{"compound": "ordered Na2Se0.5S0.5", "space_group": "P4/mmm", "method": "N12", "excess enthalpy over a mechanical mixture of Fm-3m Na2Se and Fm-3m Na2S [meV/atom]": 4.465}